Computed values

| crystal | symmetry | case | method | remark | result |
|---|---|---|---|---|---|
| MgZr$_{2}$Si | P4/mmm, no. 123 | on the lattice of MgZr2Ga | DFT-r2SCAN | - | ρ$_{0λ}$ within the basal plane 9.860 10⁻¹⁶ Ω m²; ρλ product along [001] 11.27 10⁻¹⁶ Ω m² |
| BiCrO$_{3}$ | R$\bar{3}$c, no. 167 | - | SCAN+rVV10 | not the ground state | electron band mass 0.48 m_0 |
| Sr$_{4}$Bi$_{2}$O | I4/mmm, no. 139 | - | PBEsol+D3 | - | ΔH$_{f}$ -1.69 eV/atom |
| HfMnFe$_{6}$Al$_{4}$ | C2/m, no. 12 | - | MACE-MPA-0 (machine-learned potential) | - | incompressibility 141 GPa |